Computed values

the TiN electrode on 2.75-nm-thick HfO2 and 0.4-nm-thick SiO2 with 2 scandium atom(s) in the capping plane, 3 oxygen-plane and 4 contact-plane sites unoccupied, and 1 oxygen atom(s) in the second plane was studied in PBE, where its threshold voltage equals 0.474 V, its log10 of the gate leakage current density equals -7.49 A/cm², its channel sheet density N_s equals 3.54 10¹²/cm², its effective metal work function equals 4.68 eV and its work of separation (WoS) equals 7.14 J/m2.